Crystal	Symmetry	System	Theory	Remark	Result
MgCaSi	Pnma	calcium vacancy, at the defect's most favorable μ limit	r2SCAN with HSE06 band edges	-	defect formation energy at the valence band maximum (q = 0) 1.57 eV; defect formation energy at the valence band maximum (q = -1) 1.58 eV; defect formation energy at the valence band maximum (q = -2) 1.61 eV
Ba2GeO4	P21/c	oxygen self-interstitial, at the defect's most favorable μ limit	r2SCAN with HSE06 band edges	-	defect formation energy at the valence band maximum (q = +2) 0.49 eV; defect formation energy at the valence band maximum (q = +1) 1.11 eV; defect formation energy at the valence band maximum (q = 0) 2.21 eV; defect formation energy at the valence band maximum (q = -1) 4.70 eV; defect formation energy at the valence band maximum (q = -2) 7.38 eV
C16H12N2O8	P-1	oxygen vacancy, Wyckoff position 2i (0.31, 0.17, 0.72), chemical potentials set by the decomposition products	r2SCAN+rVV10 with HSE06 band edges	Its formation energy is below zero at every Fermi level, so either the crystal takes up this defect in bulk, or a competing phase that would limit it isn't listed	defect formation energy at the valence band maximum (q = +1) -1.15 eV; defect formation energy at the valence band maximum (q = 0) -0.47 eV
10H-SiC	P3m1	nitrogen dopant on a carbon site, Wyckoff 1a (0, 0, 0.68), at the chemical potential limit that most favors the defect	r2SCAN with HSE06 band edges	-	defect formation energy at the valence band maximum (q = +1) -1.27 eV; defect formation energy at the valence band maximum (q = 0) 1.57 eV